Simulation summary

Crystal & Symmetry & Method & Remark & Result \\
\hline
GaAlSb2 & I-42d & r2SCAN+rVV10 & without LO-TO splitting & highest-frequency Γ mode without LO–TO splitting 322 1/cm \\
MgInGaTe4 & I-4, no. 82 & r2SCAN and r2SCAN+rVV10 & signs depend on the cell's orientation & electronic term of the EO tensor element r63 -4.90 pm/V; electronic term of the EO tensor element r41 -4.79 pm/V; electronic term of the EO tensor element r51 1.41 pm/V; electronic term of the EO tensor element r13 1.44 pm/V \\